Simulation summary

Ni₂AgSb in Fm3̄m, No. 225, in the Ni₂CuSb lattice / MACE-MPA-0 (machine-learned potential) / lowest optical phonon at the zone centre (negative if imaginary): 176.4 cm⁻¹
MnFe₂Ni₃ in P4/mmm, No. 123 / MEAM (force field) / lowest optical phonon at the zone centre (negative if imaginary): 131.5 cm⁻¹
CaAsH in P21/m / DFT-HSE06 / lowest optical phonon at the zone centre (negative if imaginary): 74.53 cm⁻¹
RbK₂OCl in P4/mbm, No. 127 / DFT-PBEsol / lowest optical phonon at the zone centre (negative if imaginary): 33.97 cm⁻¹
SiGe in Amm2, No. 38, sheared by +3% between the [100] and [001] axes / PET-MAD-S 1.6 (machine-learned potential) / lowest optical phonon at the zone centre (negative if imaginary): 77.10 cm⁻¹
L12 tantalum trialuminide / HSE12 / lowest optical phonon at the zone centre (negative if imaginary): 200.0 cm⁻¹
polonium dioxide in Fm3̄m, No. 225, +2% biaxial strain parallel to (001) / HISS+SOC / lowest optical phonon at the zone centre (negative if imaginary): -183.7 cm⁻¹
Sc₂HfN in Immm, No. 71 / DFT-PBEsol / lowest optical phonon at the zone centre (negative if imaginary): 159.2 cm⁻¹